Computed values

Formula; Case; Method; Result
CF3COOH adsorbed on Ru(0001)-(2×2)-O with 0.25 ML O in hcp hollows; 0.99 intact molecules per nm²; vdW-DF2; min. d(O–Ru), adsorbate O to surface Ru 2.27 Å
HCHO/RuAl(110), clean surface; 1.00 intact molecules per nm²; r2SCAN+rVV10; "min. d(O–Ru), adsorbate O to surface Ru 2.24 Å; min. d(C–Ru), adsorbate C to surface Ru 2.14 Å; min. d(O–Al), adsorbate O to surface Al 1.89 Å; min. d(H–Ru), adsorbate H to surface Ru 1.78 Å; largest change in d(C–O) from the free to the adsorbed molecule 0.173 Å; largest change in d(C–H) from the free to the adsorbed molecule 0.123 Å"
RuCpEt(CO)2 adsorbed on bare RuO2(110); coverage 0.85 per nm², intact; rev-vdW-DF2; min. d(O–Ru), adsorbate O to surface Ru 2.26 Å